TiFeCoGa [F-43m], (110) surface, 4.1 Å film by r2SCAN (remark: doubtful) -> mean distance to the nearest neighbour 2.394 Å, distance between the film's outermost nuclei 2.463 Å, shortest distance between two atoms 2.371 Å
SnSiGe2 [P-3m1], (10-10) surface, 3.6 Å film, hydrogen-capped by SOGGA -> ionization energy 4.7 eV
Sc2SbSe [P-6m2, no. 187], (11-20) facet, 5.9 Å thick layer by HSE06 -> calculated band gap 0.0 eV
orthorhombic VCaO3, Na at the Ca position (Na_Ca), 1 of 8 replaced by PBEsol (remark: doubtful) -> substitution energy 2.4 eV
Fe2ThSi2 [I4/mmm, no. 139], (1 0 0) facet, 4.0 Å thick layer by PBEsol -> mean distance to the nearest neighbour 2.372 Å, distance between the film's outermost nuclei 2.730 Å, shortest distance between two atoms 2.336 Å
FePtCu [Imm2], (110) surface, 8.6 Å film by HSE06 -> calculated band gap 0.0 eV
CrTi [P6_3/mmc, no. 194], vanadium at the Cr position, 1 of 18 replaced by r2SCAN+rVV10 -> density of states within about 0.4 eV of the Fermi level 1.308 states/eV per atom
Al2GaAs3 [Pmn2_1, no. 31], (1 0 0) facet, 10.0 Å thick layer by HSE06 -> calculated band gap 1.4 eV